rhombohedral PtRh2Se5 (R-3m, no. 166) by r²SCAN+rVV10 → magnetic moment 0.00 μB/atom
tetragonal ErFe3N4 (I-42m, no. 121) by r2SCAN → volume 10.6 Å³/atom
tetragonal Be5Te3Se2 (I-4m2, no. 119) by HSE06 → calculated band gap 2.66 eV
cubic RhBi3 (Im-3, no. 204) by r²SCAN+rVV10 → volume 28.1 Å³/atom
hexagonal Zr2Mn3Bi (P63/mmc, no. 194) by a learned potential, on a structure that the potential relaxed and DFT didn't → volume by a learned potential, on a structure that it relaxed and DFT didn't 17.41 Å³ per atom, formation energy by a learned potential, on a structure that it relaxed and DFT didn't -0.123 eV per atom, energy above rivals by a learned potential, on a structure that it relaxed and DFT didn't 138 meV per atom
tetragonal LiMn2SbN (P4/mmm, no. 123), double counting: fixed, kelvin: 600 by r²SCAN+DMFT at 600 K with a fixed double counting → magnetic ions' share of the states at the poorer edge of the gap by DMFT, taken as 0 if there is no gap or a wide band sets it 0.00 %
orthorhombic Cr2FeP3 (Pnma, no. 62) by r2SCAN → formation energy -0.48 eV/atom
Ac2CuFeO6 (R-3) by r²SCAN+U → density 9.02 g/cm³, energy above competing phases -16 meV/atom
rhombohedral Ni2HfO5 (R32, no. 155) by r²SCAN+U → magnetic moment 0.00 μB/atom
orthorhombic NiPd11Tl4H3 (Pmmm, no. 47) by r2SCAN → bulk modulus 150 GPa
cubic Co3ZnGa3 (Ia-3d, no. 230) by r2SCAN → volume 12.8 Å³/atom
trigonal ZrAu2AsP (P3m1, no. 156) by r²SCAN+rVV10 → formation energy -0.39 eV/atom